[r2SCAN+rVV10] single Ru adatom on the W(110) surface alloy with 25 at.% Cu in the outermost layer (remark: the added element's arrangement is assumed): closest W separation at the energetically most favourable adsorption site = 2.39 Å, adatom height at the lowest-energy site, relative to the outermost atom of the clean surface = 1.77 Å, Bader charge q in the most favorable site = -0.63 e, magnitude of the adatom's Hirshfeld magnetic moment (spin only) at the lowest-energy site = 0.00 μB